Computed values

Cd6S4TeSe (#21) by MACE-MPA-0 (machine-learned potential) => volume 28.5 Å³/atom
SrPbBr2I2 (#12) by PBE+D3(BJ) => lattice constant a 13.69 Å, lattice constant b 4.569 Å, lattice constant c 7.924 Å, density 4.804 g/cm³, mean distance to the nearest neighbour 3.119 Å, β of the conventional cell 98.79 °
magnesium tantalum niobium oxide (MgTaNbO6) (#113) by DFT (PBEsol) => calculated widest gap near the Fermi level 2.443 eV, calculated gap between filled and empty levels 2.443 eV
orthorhombic CrB, (0 0 1) facet, 8.7 Å slab by DFT-LDA (remark: doubtful: it includes the strain energy of another functional's geometry) => surface energy 4.58 J/m2
Pt3PdBi8 (R-3) by PET-OMat-S (machine-learned potential) (remark: without LO-TO splitting) => highest zone-center phonon frequency 137 cm-1
Zn6SSe5 (#8), (0 1 0) facet, 18.1 Å slab by Stillinger-Weber (force field) => surface energy 0.96 J/m2
titanium aluminum oxide (TiAlO3) (#161), (11-20) facet, 9.9 Å slab by DFT (PBEsol) => work function 3.81 eV
La2GeBr2 (#166) by PBE0@PBE => calculated smallest direct gap 1.498 eV
CuO (F-43m), N substituting for O, 12.5% N by DFT (PBEsol) => density of states within about 0.4 eV of the Fermi level 0.976 states/eV per atom
Cs2BiSbO4 (#5), N replacing O (NO) (next to 1 Sb), doped with 25% nitrogen by DFT (PBEsol) => net spin moment of the cell 0.956 μB, largest spin moment on one atom 0.256 μB
W2MoSi6 (C222), (001) surface, 6.6 Å film by HSE06 hybrid DFT => work function 4.34 eV
niobium nickel silicide (NbNiSi) (#131), (1 0 1) facet, 9.9 Å slab by AM05 => work function 3.06 eV
lithium tantalum niobium oxide (Li2TaNbO6) (#146), Hf replacing Ta (HfTa), substituted fraction x = 1/4 by DFT (PBEsol) (remark: doubtful) => substitution energy 1.09 eV
Na5NiSO2 (#123), neutral N interstitial (N_i), 36-atom supercell by vdW-DF-C09 (remark: doubtful) => density of states within about 0.4 eV of the Fermi level 0.296 states/eV per atom, spin polarisation near the Fermi level -67.50 %
8H-ZnS, neutral missing S atom (VS) (site 3 of 4), 48-atom supercell by DFT (PBEsol) => mean outward shift of the defect site's first shell of neighbours -0.287 Å, largest shift of a host atom 0.553 Å
hafnium vanadium oxide (HfVO4) (#109), (1 1 0) facet, 7.1 Å slab by DFT (PBE) => net magnetic moment 0.17 μB/atom
indium aluminum nitride (InAlN2) (#156) by RPBE (remark: doubtful: it includes the strain energy of another functional's geometry) => formation energy -0.38 eV/atom
corundum-type Ga2O3, (0001) facet, 9.1 Å slab by MACE-MPA-0 (machine-learned potential) => surface energy 0.98 J/m2
MoSi2-type Zr2Pd (#139) by DFT (PBEsol) => lattice constant a 3.314 Å, lattice constant c 10.61 Å, density 8.234 g/cm³, mean distance to the nearest neighbour 2.871 Å, shortest distance between two atoms 2.871 Å; vs experiment: a = 3.306, c = 10.894 Å (MoSi2 type); Zr2Pd (amorphous): density 7.97 g/cm³ (melt-spun metallic glass, nominal composition)
copper tin oxide (CuSnO2) (#99), two-dimensional structure, number of layers: 1 by rev-vdW-DF2 (remark: doubtful) => density of states within about 0.2 eV of the Fermi level 0.258 states/eV per atom
tin hafnium sulfide (SnHfS3) (#62), (0 1 0) facet, 3.7 Å slab by DFT (PBEsol) (remark: doubtful: it includes the strain energy of another functional's geometry) => surface energy 0.49 J/m2
tin germanide (SnGe) (#194), (10-10) facet, 17.8 Å slab by DFT (PBE) (remark: doubtful) => surface energy 0.35 J/m2
hafnium zirconium titanium telluride (Hf2ZrTiTe8) (#10) by r2SCAN+rVV10 (remark: doubtful: it includes the strain energy of another functional's geometry) => formation energy -0.93 eV/atom
millerite (NiS), neutral missing S atom (VS), supercell size: 30 atoms, chemical potential limit: Ni-rich by DFT (PBEsol) => formation energy 1.00 eV
yttrium scandium gallium nitride (YScGaN3) (#156) by DFT (PBEsol) => calculated widest gap near the Fermi level 0.712 eV, calculated gap between filled and empty levels 0.712 eV
NbSb3O10 (Cm) by DFT (PBE) (remark: doubtful) => hole mass (harmonic mean over directions) 2.249 m_e
intermetallic FeCo2 (#164), (11-20) facet, 4.9 Å slab by DFT (PBEsol) => work function 4.37 eV
LiAg3C2O6 (#1) by SevenNet-0 (machine-learned potential) => bulk modulus 33 GPa
stishovite (SiO2) (#136), (1 0 0) facet, 8.4 Å slab by DFT-LDA => electron affinity 4.19 eV; vs experiment: SiO2 (amorphous): electron affinity 0.9 eV (300 K, approximate)
B27-TiB by DFT (PBE) => density of states within about 0.4 eV of the Fermi level 0.545 states/eV per atom
Ti3Se2O4 (#5), neutral missing O atom (VO) (site 2 of 3), 27-atom supercell by HSEsol (remark: doubtful) => calculated widest gap near the Fermi level 1.783 eV
SnGe2N4 (Imma), Si substituting for N (next to 3 Ge and 1 Sn), 1 in 16 by PBE+D3 => calculated gap between filled and empty levels 0.000 eV